H2MgHgO2F2 (space group Pm) by DFT-r2SCAN → G_VRH 19.47 GPa, aggregate Young's modulus Y (VRH) 54.21 GPa, Poisson's ratio from the Hill-averaged bulk and shear moduli 0.392, longitudinal acoustic velocity (polycrystalline average) 4.320 km/s, aggregate shear-wave velocity VS 1.819 km/s, elastic Debye temperature θD 279.9 K
HfTiGe (space group P-62m) by DFT-PBEsol → lowest Γ-point phonon frequency excluding acoustic modes (imaginary reported as negative) 108.1 cm-1
BaIr₂BAs(100) surface (space group I4mm), 11.9 Å slab by DFT (LDA) → average DOS within approximately ±0.2 eV of the Fermi level 0.376 states/eV per atom
ScNi₂P₂ (space group P3̄m1), Zr atom occupying a Sc lattice site, sublattice concentration 1/6 by PBEsol+DMFT → long-time d-shell moment in the paramagnet (maximum over sites) 0.084 μB, highest instantaneous on-site magnetic moment of the d electrons 1.021 μB
LaCuO₃ (space group Imma) by DFT-PBEsol → average DOS within approximately ±0.4 eV of the Fermi level 0.263 states/eV per atom
Co₂Pt₂Ni₃ (space group I4/mmm) by DFT-PBEsol → cell volume per atom 11.9 Å³/atom
cobaltite (cobalt arsenic sulfide), (010) face, 5.5 Å slab by DFT (LDA) → calculated bandgap energy 0.19 eV [observed: bulk CoAsS (cobaltite, Pca21): band gap 0.75 eV (298 K)]
Sn₅HgSe₆(010) surface (space group C2/m), 18.8 Å slab by PET-OMat-S (machine-learned potential) → surface energy γ 0.26 J/m2
LaY5Al4 (space group P4/mmm), (101) surface, 10.5 Å film by DFT-HSE06 (remark: doubtful) → average DOS within approximately ±0.2 eV of the Fermi level 0.626 states/eV per atom
In₆TeS₂Se₃ (space group Cm), neutral vacant S site (site 2 of 2), 36-atom cell, μi = μi(pure element) by PET-OMAD-S+D3(BJ) (machine-learned potential) → formation enthalpy 2.45 eV
InGa₅Sb₃Bi₂As (space group Pmm2) by DFT-PBEsol → cell volume per atom 29.5 Å³/atom
TiTaRuCo5 (space group Pmm2), neutral Ti vacancy, 32-atom cell, from the pure elements by MACE-MPA-0 (machine-learned potential) → formation enthalpy 3.64 eV
Ruddlesden-Popper dibarium stannate (space group I4/mmm), vanadium atom occupying a Sn lattice site, sublattice concentration 1/5 by DFT-r2SCAN (remark: doubtful) → calculated largest gap near EF 1.574 eV
Hf₃Si₂ (space group P4/mbm), Pt atom occupying a Hf lattice site (4-fold site), sublattice concentration 1/24 by DFT-r2SCAN → substitutional energy 0.02 eV
CaMgLa₄Se₅S (space group Pm) by MS-PBEl → average DOS within approximately ±0.4 eV of the Fermi level 0.369 states/eV per atom, ΔH_mix relative to CaMgLa₄S₆ (P2/m) and CaMgLa₄Se₆ (P2/m) 14.00 meV per atom
RbKMgH₄ (space group I4mm) by DFT-r2SCAN → lattice parameter along the a axis 4.080 Å, c 13.91 Å
Cs₃RbK₂Sb₂ (space group P3m1) by DFT-PBEsol → heat of formation -0.41 eV atom⁻¹
HgZn₃STe₃(112̄0) surface (space group P3m1), 6.4 Å slab by DFT-PBEsol → surface energy γ 0.18 J/m2
Sn3Si4Ge7 (space group R3), neutral Si vacancy (site 1 of 2), 28-atom cell, from the pure elements by BLYP → formation enthalpy 2.18 eV
Mg₂YPd₄Al (space group R3̄m) by DFT-PBEsol → bulk modulus B0 110 GPa
Hf₅Te₄ (space group I4/m), Sc atom occupying a Hf lattice site (13-fold site), sublattice concentration 1/15 by SevenNet-0 (machine-learned potential) → substitutional energy -0.69 eV
MoVS3Se (space group P3m1), neutral S vacancy (site 3 of 6), 36-atom cell, from the pure elements by MACE-MPA-0 (machine-learned potential) (remark: doubtful: it includes the strain energy of another functional's geometry) → formation enthalpy 1.33 eV
Pt3Cu2In (space group Cmmm), (010) surface, 12.1 Å film by DFT-HSE06 → calculated bandgap energy 0.00 eV
Sc₄O₅(001) surface (space group I4/m), 8.6 Å slab by DFT-HSE06 → calculated bandgap energy 0.00 eV
Zr₆Al₂InN₃ (space group Cmcm) by SCAN+rVV10 → calculated bandgap energy 0.00 eV
Y₂NbIr₃ (space group P6₃/mmc), Sc atom occupying an Y lattice site, sublattice concentration 1/12 by DFT-r2SCAN → average DOS within approximately ±0.4 eV of the Fermi level 0.631 states/eV per atom
IrRh₇ (space group Fm3̄m) by r²SCAN+D3(BJ) → average DOS within approximately ±0.4 eV of the Fermi level 1.257 states/eV per atom
Pt₇PdGe₃Si₅ (space group Pm), neutral Pd-on-Ge antisite (next to 2 Ge, 2 Pd and 4 Pt), 32-atom cell, μi = μi(pure element) by MACE-MPA-0 (machine-learned potential) → formation enthalpy 0.42 eV
Ta5Mo4Ni (space group P4/mmm) by HSE12s → calculated bandgap energy 0.00 eV
La₃Ta₂N₆, (101)-oriented slab, thickness of about 12 Å, with substitution of the outermost Ta by V by DFT-PBEsol → WF 2.97 eV
WAlO₄(010) surface (space group P2₁/c), 9.0 Å slab by HISS (remark: doubtful) → conduction band minimum below the vacuum level 4.96 eV
AgGaSe2 (space group Pna21) by LAK (remark: doubtful: it includes the strain energy of another functional's geometry) → heat of formation -0.58 eV atom⁻¹ [observed: AgGaSe2 (I-42d): formation enthalpy -239.4 kJ/mol (298 K, EMF)]